Crystal & Space group & Method & Result \\
\hline
NiCaCs$_{2}$Cl$_{6}$ & R$\bar{3}$m & r²SCAN+U+rVV10 & volume 27.9 Å³/atom \\
Bi$_{2}$SrB$_{4}$O$_{10}$ & P$\bar{1}$ & r2SCAN meta-GGA & occupation n_2p per O atom 5.0; centre of gravity of the occupied O 2p states with respect to the top of the valence band -3.04 eV \\
SrRhSn & P4/nmm & r²SCAN+rVV10 & 450 nm reflectance 44 %; 550 nm reflectance 46 %; 633 nm reflectance 57 %; 650 nm reflectance 57 % \\
Cd$_{2}$Th & P6/mmm & r2SCAN meta-GGA & spectral width of the hyperbolic regime 0.00 eV; mean imaginary part of the interband dielectric function from 800 to 2500 nm 37 \\
FeNi8Ge2 & Immm & r2SCAN meta-GGA & volume 11.5 Å³/atom \\
PbCa$_{2}$SrSe$_{4}$ & P2/m & r²SCAN+rVV10 & average atomic basin volume of strontium from Bader analysis 19.1 Å³; average atomic basin volume of calcium from Bader analysis 14.1 Å³; average atomic basin volume of lead from Bader analysis 25.5 Å³; average atomic basin volume of selenium from Bader analysis 37.4 Å³ \\
SrFeCr2O8 & C2/m & r²SCAN+U & nearest-neighbour Cr–O distance 1.62 Å; nearest-neighbour Fe–O distance 2.02 Å; nearest-neighbour Sr–O distance 2.59 Å \\
NaCs$_{2}$GeSb$_{2}$ & Ibam & r²SCAN+rVV10 & magnitude of the Na quadrupole coupling constant 2.13 MHz; maximum sodium nuclear quadrupole resonance (NQR) frequency 1.06 MHz; zz component of the Ge electric-field-gradient tensor in its principal axis system -0.92 ×10²¹ V/m²; EFG asymmetry parameter η at the Ge site 0.67; magnitude of the Ge quadrupole coupling constant 4.35 MHz; maximum germanium nuclear quadrupole resonance (NQR) frequency 0.698 MHz \\
Cr$_{3}$GaMn$_{2}$Se$_{8}$ & R$\bar{3}$m & r2SCAN meta-GGA & zz component of the Mn electric-field-gradient tensor in its principal axis system 0.31 ×10²¹ V/m²; EFG asymmetry parameter η at the Mn site 0.00; magnitude of the Mn quadrupole coupling constant 2.50 MHz; maximum manganese nuclear quadrupole resonance (NQR) frequency 0.750 MHz; zz component of the Ga electric-field-gradient tensor in its principal axis system -0.25 ×10²¹ V/m²; EFG asymmetry parameter η at the Ga site 0.00 \\
Zr$_{3}$HfO$_{8}$ & I$\bar{4}$2m & r2SCAN meta-GGA & elastic constant C$_{11}$ 478 GPa; elastic constant C$_{12}$ 132 GPa; elastic constant C$_{13}$ 64.0 GPa; elastic constant C$_{33}$ 300 GPa; elastic constant C$_{44}$ 23.1 GPa; elastic constant C$_{66}$ 70.1 GPa \\
Au$_{8}$CuGe$_{2}$ & C2/m & r2SCAN meta-GGA & mean imaginary part of the interband dielectric function from 800 to 2500 nm 55 \\
In$_{2}$Pd$_{2}$Ba & P4/nmm & r2SCAN meta-GGA & volume 24.8 Å³/atom \\
GaZnNi$_{4}$Hf$_{2}$ & P$\bar{3}$m1 & r2SCAN meta-GGA & N(E$_{F}$) with SOC 0.64 per eV per atom \\
MnPd2Au & P4/mmm & r2SCAN meta-GGA & unscreened Drude ħω_p 5.69 eV; smallest eigenvalue of the unscreened plasma frequency tensor 5.63 eV; α$_{s}$ (opaque sample) 40 %; daylight transmittance of a 10 nm film 14 %; spectral width of the hyperbolic regime 0.00 eV; mean imaginary part of the interband dielectric function from 800 to 2500 nm 15 \\
PbCuF5 & C2/c & r²SCAN shifted to the HSE06 gap & RI at 589 nm (almost normal to the bc plane) 2.55; 589 nm refractive index for polarization 5° off the c-axis 2.20; refractive index n along [010] at λ = 589 nm 2.26 \\
Cr$_{2}$O$_{3}$F & Imma & r²SCAN+U & Cr 3d partial density of states at the Fermi level per eV per Cr atom 0.39; O 2p partial density of states at the Fermi level per eV per O atom 0.29; F 2p partial density of states at the Fermi level per eV per F atom 0.006 \\
EuPt$_{2}$S$_{4}$O$_{16}$ & C2/m & r2SCAN meta-GGA & theoretical E$_{g}$ (with SOC) 0.00 eV \\
Ni$_{7}$Cr & Fm$\bar{3}$m & r2SCAN meta-GGA & 450 nm reflectance 56 %; 550 nm reflectance 65 %; 633 nm reflectance 67 %; 650 nm reflectance 68 % \\
α-Ga$_{4}$GeO$_{8}$ & C2/m & r2SCAN meta-GGA & band gap pressure coefficient 53.2 meV/GPa; theoretical derivative of the band gap with respect to ln V -8.84 eV; theoretical change in the smallest direct energy gap per unit volumetric strain -9.01 eV; hydrostatic bulk modulus 166 GPa \\
Sn$_{2}$BaP$_{2}$ & P4$_{2}$mc & HSE06 hybrid DFT & theoretical smallest direct band-gap energy E$_{g}$,dir 1.57 eV; theoretical E$_{g}$ (with SOC) 1.37 eV; theoretical smallest direct gap including spin–orbit coupling (SOC) 1.57 eV \\
In$_{2}$IrBa$_{6}$ & P2$_{1}$/c & r2SCAN meta-GGA & theoretical E$_{g}$ (with SOC) 0.00 eV \\
Al$_{2}$Cu$_{3}$Zr$_{3}$ & P6$_{3}$/mcm & r2SCAN meta-GGA & 450 nm reflectance 57 %; 550 nm reflectance 58 %; 633 nm reflectance 60 %; 650 nm reflectance 59 % \\
In$_{4}$Sc$_{5}$ & P6$_{3}$/mcm & r2SCAN meta-GGA & density of states at the Fermi energy 0.68 per eV per atom \\
Al$_{5}$Ni$_{2}$Zr & I4/mmm & r2SCAN meta-GGA & occupation n_4d per Zr atom 3.6; centre of gravity of the occupied Zr 4d states with respect to the Fermi energy -2.22 eV; occupation n_3d per Ni atom 9.0; centre of gravity of the occupied Ni 3d states with respect to the Fermi energy -2.41 eV; occupation n_3p per Al atom 2.2; centre of gravity of the occupied Al 3p states with respect to the Fermi energy -3.93 eV \\